Computed values

Q: What does DFT (r2SCAN) give for Ir<sub>3</sub>B<sub>2</sub> in Imma, orthorhombic (uniaxially strained by -0.5% along [001])?
A: The longest Ir bond length in the first coordination shell is 2.319 Å and the mean lateral strain ε<sub>lat</sub> is 0.139 %.

Task: estimate the DFT (r2SCAN) result for La<sub>2</sub>Ni<sub>2</sub>SnSiAs<sub>2</sub> in P4mm, tetragonal (-1% equibiaxial strain in (001)).
Answer: lattice parameter a 4.166 Å, unit-cell edge length c 9.880 Å, ρ 6.700 g/cc, mean nearest-neighbour (NN) spacing 2.567 Å, shortest center-to-vertex distance in the Sn coordination polyhedron 2.507 Å and longest Sn bond length in the first coordination shell 2.647 Å

Task: estimate the hybrid DFT (HSE06) result for IrPd2NiSi4 in Pm.
Answer: calculated electronic band gap 0.00 eV

Q: What does PET-OMat-S (machine-learned potential) give for NaLiHfF<sub>6</sub> in P312, trigonal?
A: The C<sub>44</sub> is 29.71 GPa, the VRH Poisson's ratio is 0.278, the polycrystalline longitudinal sound velocity is 4.268 km/s, the speed of sound (shear waves, polycrystal) is 2.366 km/s and the Debye temperature Θ<sub>D</sub> from the average sound velocity is 334.9 K.

Task: estimate the DFT-LDA result for NbMoSe4 in R3m.
Answer: D(E) averaged from about 0.4 eV below to about 0.4 eV above E<sub>F</sub> 0.399 states/eV per atom

Q: What does DFT (r2SCAN) give for Li<sub>2</sub>MnSiSe<sub>4</sub> in I-4, tetragonal?
A: The ρ is 3.652 g/cc, the mean nearest-neighbour (NN) spacing is 2.385 Å, the lattice parameter a is 5.875 Å, the unit-cell edge length c is 10.87 Å and the average of the 4 shortest interatomic distances from the Li site is 2.570 Å.

Q: What does PET-OMat-S (machine-learned potential) give for ScGaGe in Cmcm, orthorhombic?
A: The enthalpy of formation is -0.52 eV/atom.

Q: What does DFT (PBEsol) give for Ti2RuAl2 in R3m?
A: The ρ is 5.348 g/cc, the mean nearest-neighbour (NN) spacing is 2.669 Å, the lattice parameter a is 2.886 Å and the average of the 6 shortest interatomic distances from the Ru site is 2.571 Å.

Q: What does DFT (PBEsol) give for ScAl<sub>2</sub>BN<sub>4</sub> in P2/m, monoclinic?
A: The volume is 8.7 Å³ per atom.

Q: What does MACE-MPA-0 (machine-learned potential) give for SrScAlSe4 in P4/nbm?
A: The K<sub>0</sub> is 28 GPa.

Task: estimate the AM05 result for SnZn<sub>2</sub>SeS<sub>2</sub> in C2/m, monoclinic (constrained to the SnNi<sub>2</sub>SeS<sub>2</sub> lattice).
Answer: calculated electronic band gap 0.00 eV

Q: What does DFT (r2SCAN) give for Ni<sub>8</sub>AgAu in P2/m, monoclinic?
A: The net magnetic moment μ is 0.58 Bohr magnetons per atom.

Q: What does MACE-MPA-0 (machine-learned potential) give for Mn14VCo in P4/mmm?
A: The enthalpy of formation is 0.00 eV/atom.

Q: What does HSE12 give for Hf3TiRh4Si4 in Cc (remark: doubtful: it includes the strain energy of another functional's geometry)?
A: The ΔE vs. Pm order is 1.789 meV per atom.

Task: estimate the hybrid DFT (HSE06) result for Ni<sub>5</sub>B<sub>2</sub> in Cmmm, orthorhombic (FM spin arrangement).
Answer: net magnetic moment μ 0.39 Bohr magnetons per atom

Q: What does DFT (r2SCAN) give for CuHg2InSe4 in Cm?
A: The enthalpy of formation is -0.38 eV/atom.

Task: estimate the HSE06+BSE result for BaSiN<sub>2</sub>O<sub>8</sub> in C2/m, monoclinic.
Answer: binding energy of the first direct exciton 1.418 eV, spectral position of the lowest-energy bright exciton 4.856 eV and n at 589 nm including e–h interaction 1.817

Task: estimate the DFT (r2SCAN) result for PbGe<sub>4</sub>O<sub>9</sub> in C2, monoclinic (uniaxially strained by +3.6% along [100]).
Answer: longest Ge bond length in the first coordination shell 1.960 Å and mean lateral strain ε<sub>lat</sub> -1.004 %

Task: estimate the MACE-MPA-0 (machine-learned potential) result for MgZnSn<sub>2</sub>P<sub>4</sub>O<sub>16</sub> in C2/m, monoclinic (-1.5% equibiaxial strain in (001)).
Answer: volume 11.9 Å³ per atom

Task: estimate the PET-OMat-S (machine-learned potential) result for Sc<sub>4</sub>CdCu<sub>2</sub>Zn in R-3m, rhombohedral (+0.75% equibiaxial strain in (0001)).
Answer: elastic strain energy 1.005 meV per atom and avg. in-plane stress (+ = tension) 1.126 GPa

Task: estimate the DFT (PBEsol) result for La<sub>2</sub>CoIr<sub>3</sub>B<sub>4</sub>C<sub>2</sub> in P4<sub>2</sub>/nnm, tetragonal.
Answer: volume 12.5 Å³ per atom

Task: estimate the r²SCAN+D3(BJ) result for C<sub>16</sub>H<sub>15</sub> in P-1, triclinic (at 1 GPa).
Answer: volume 8.1 Å³ per atom

Q: What does rVV10 give for Si<sub>2</sub>HCl<sub>5</sub> in P2<sub>1</sub>/c, monoclinic?
A: The frequency of the lowest Γ-point optical mode (negative values denote imaginary frequencies) is 20.52 cm⁻¹.

Q: What does vdW-DF-C09 give for Cd<sub>2</sub>PbS<sub>3</sub> in I4/mmm, tetragonal (constrained to the Cd<sub>2</sub>HgS<sub>3</sub> lattice)?
A: The D(E) averaged from about 0.2 eV below to about 0.2 eV above E<sub>F</sub> is 0.092 states/eV per atom.

Task: estimate the DFT (PBEsol) result for HfGa<sub>12</sub> in Fm-3m, cubic.
Answer: D(E) averaged from about 0.4 eV below to about 0.4 eV above E<sub>F</sub> 0.407 states/eV per atom

Q: What does DFT (r2SCAN) give for Zr<sub>6</sub>CuSn in Pm-3, cubic?
A: The D(E) averaged from about 0.2 eV below to about 0.2 eV above E<sub>F</sub> is 0.683 states/eV per atom, the Voigt–Reuss–Hill shear modulus is 56.59 GPa, the Young's modulus (Voigt–Reuss–Hill average) is 143.8 GPa, the C<sub>11</sub> is 205.3 GPa, the C<sub>12</sub> is 53.99 GPa and the C<sub>44</sub> is 46.52 GPa.

Q: What does DFT (r2SCAN) give for LaAg<sub>5</sub>Se<sub>4</sub> in C2/m, monoclinic (+1.6% equibiaxial strain in (100))?
A: The longest La bond length in the first coordination shell is 3.092 Å and the perpendicular strain ε<sub>⊥</sub> along the (100) normal is -1.666 %.

Task: estimate the LAK result for BaSrAg<sub>2</sub>O<sub>8</sub> in P1, triclinic (constrained to the BaSrCu<sub>2</sub>O<sub>8</sub> lattice).
Answer: calculated E<sub>g</sub>^dir 1.030 eV

Task: estimate the r²SCAN-L result for 9R Li in R-3m, rhombohedral.
Answer: D(E) averaged from about 0.2 eV below to about 0.2 eV above E<sub>F</sub> 0.472 states/eV per atom, avg. Fermi velocity v<sub>F</sub> 7.841 10⁵ m/s and structural energy difference ΔE relative to the bcc phase -20.01 meV per atom

Task: estimate the optPBE-vdW result for CoRhNiAg in Cmm2 (on the lattice of RuRhNiAg).
Answer: net magnetic moment μ 0.76 Bohr magnetons per atom

Q: What does DFT (r2SCAN) give for GeO<sub>2</sub> in C2/m, monoclinic (uniaxially strained by +0.5% along [001]) (remark: doubtful)?
A: The hole effective mass m<sub>h</sub>* harmonically averaged over directions is 3.563 m0.

Task: estimate the DFT (r2SCAN) result for Cs2Cu2HfTe4 in C222 (remark: doubtful).
Answer: CBM effective mass 0.69 m0